monoclinic BiCl₅Hg₄S₂ (P2₁), cadmium substitutional on mercury (Cd_Hg) (site 2 of 4), 1 in 8 by r²SCAN → a-axis length 8.096 angstrom, b lattice parameter 10.67 angstrom, unit-cell edge length c 8.852 angstrom, avg. dopant–NN distance (2 neighbors) 2.515 angstrom, ΔV_atom/V_atom 0.014 %
Ba2PN3 (Cmcm), (110) surface, 5.5 Å film by vdW-DF-cx → calculated direct band gap 0.732 eV
hexagonal CeHg₃ (P6₃/mmc) by HSE06 → density of states N(E) averaged over approximately EF ± 0.2 eV 0.498 states/eV per atom, near-EF spin polarization -8.81 %, maximum atom-resolved spin moment 1.014 Bohr magnetons
cubic CaPt₂Y (Fm-3m), aluminum substitutional on platinum (Al_Pt), 1 in 16 by r²SCAN → density of states N(E) averaged over approximately EF ± 0.4 eV 0.452 states/eV per atom
orthorhombic Li₃NbO₄ (Pmn2₁), (010) slab, 11.2 Å film by r²SCAN → electron affinity 0.91 eV
TiNbMo2Al12 (I4/mmm) by revTPSS → density of states N(E) averaged over approximately EF ± 0.4 eV 0.375 states/eV per atom
orthorhombic Br₃Mo (Pmmn), sulfur substitutional on bromine (S_Br) (site 1 of 4), 1 in 24 by rVV10 → total spin magnetic moment of the cell 1 Bohr magnetons, maximum atom-resolved spin moment 1.771 Bohr magnetons
LiFePb2O6, (010) film, about 8 Å thick (on the ordered crystal's own axes), with Sn for the outermost Pb by PBEsol → mean distance to the closest neighbouring atom 1.941 angstrom, vertical distance between the top and bottom atoms 6.151 angstrom, distance from a substituted site to the nearest host atom in the film 1.995 angstrom
tetragonal BiCsMg (P4/nmm) by r²SCAN → compression modulus 17 GPa
ferroelectric RbH2PO4 (Fdd2), S substituting for O (next to 1 H and 1 P), 1 in 16 by SevenNet-l3i5 (machine-learned potential) → substitutional energy 3.01 eV
ThNiAl (P31m), Pb substituting for Al, 1 in 9 by HSE06 → density of states N(E) averaged over approximately EF ± 0.4 eV 0.401 states/eV per atom
orthorhombic Cu₁₂GaGe₃ (Fmm2) by PBEsol → density of states N(E) averaged over approximately EF ± 0.4 eV 0.282 states/eV per atom
monoclinic Pd₂S₃Se (Pc), neutral palladium vacancy (V_Pd) (site 2 of 2), 24-atom cell, from the pure elements by HSE06 (remark: doubtful: it includes the strain energy of another functional's geometry) → energy of formation 2.87 eV
YPt4Ge (Pmma) by HSE06 (remark: doubtful: it includes the strain energy of another functional's geometry) → enthalpy of formation -0.91 eV/atom
tetragonal Mo₈Ta (I4/mmm), lead substitutional on molybdenum (Pb_Mo) (next to 6 Mo and 2 Ta), 1 in 24 by v2-sregTM → density of states N(E) averaged over approximately EF ± 0.4 eV 0.607 states/eV per atom
tetragonal HfPdZr₂ (P4/mmm), neutral native hafnium interstitial (Hfᵢ), 32-atom cell by PBEsol → density of states N(E) averaged over approximately EF ± 0.4 eV 0.964 states/eV per atom
tetragonal Cs₄O₄Rh (I4/m), (100) slab, 8.6 Å film by HSE06 (remark: not the ground state) → calculated VBM–CBM gap 1.85 eV
cubic AlMoTiW (F-43m) by PET-OMAD-S (machine-learned potential) → Hill shear modulus 32.80 GPa, E_VRH 93.10 GPa, c11 203.3 GPa, c12 186.3 GPa, c44 73.59 GPa, νH 0.419
monoclinic Ge₂Sn₃ (Cm), antimony substitutional on tin (Sb_Sn) (site 6 of 6), 1 in 18 by HSE06 → density of states N(E) averaged over approximately EF ± 0.4 eV 0.377 states/eV per atom
Fe5Co3 (I4/mmm), (100) surface, 9.9 Å film by HISS (remark: doubtful: the cells may be in different spin or electronic states, so their differences needn't come from the stated change) → workfunction 4.38 eV
triclinic CHf₄N₅Ti₂ (P1), neutral hafnium vacancy (V_Hf) (site 2 of 4), 24-atom cell by PBEsol → density of states N(E) averaged over approximately EF ± 0.4 eV 0.273 states/eV per atom
orthorhombic GaNZr₃ (Cmcm), carbon substitutional on nitrogen (C_N), 1 in 6 by r²SCAN → substitutional energy 1.90 eV
HfTiInN (P-3m1), (10-10) surface, 8.2 Å film by r²SCAN → density of states N(E) averaged over approximately EF ± 0.2 eV 0.764 states/eV per atom
orthorhombic Te₃Y₂ (Fddd), (001) slab, 12.9 Å film by r²SCAN → VBM depth below vacuum 5.23 eV
AuCu3-type Sn₃Yb, (111) slab, 10.7 Å film by r²SCAN → density of states N(E) averaged over approximately EF ± 0.2 eV 0.378 states/eV per atom
monoclinic AuSbSn₃ (P2₁/c), (001) slab, 5.9 Å film by PBEsol (remark: doubtful) → density of states N(E) averaged over approximately EF ± 0.2 eV 0.491 states/eV per atom
ZrPtSi (P63mc), Ni substituting for Pt, 1 in 12 by r²SCAN → substitutional energy 0.83 eV
tetragonal CrN₅Ti₄ (I4/mmm) by PBEsol (remark: not the ground state) → enthalpy of formation -1.65 eV/atom
rock-salt YN (Fm-3m), Mg substituting for Y, 1 in 16 by PBEsol → substitutional energy 3.53 eV
hexagonal In₂Ni₆SbSn (P-6m2), platinum substitutional on nickel (Pt_Ni) (next to 2 In, 6 Ni and 3 Sb), 1 in 24 by vdW-DF-cx (remark: doubtful: it includes the strain energy of another functional's geometry) → substitutional energy 0.57 eV
monoclinic Ni₂Si₄Zr₃ (C2/m) by SevenNet-l3i5 (machine-learned potential) → compression modulus 159 GPa
monoclinic Al₃GaN₇Y₃ (Cm) by HSE06 → mass per unit volume 4.553 g/cm³, mean distance to the closest neighbouring atom 1.978 angstrom, a-axis length 14.60 angstrom, b lattice parameter 3.354 angstrom, unit-cell edge length c 8.185 angstrom, conventional unit cell angle β 110.3 °